According to r2SCAN, TaNb14Pt (Cmmm, no. 65) has a nearest-neighbour Nb–Nb distance of 2.79 Å, a shortest Ta–Nb bond length of 2.80 Å and a shortest Nb–Pt bond length of 2.82 Å.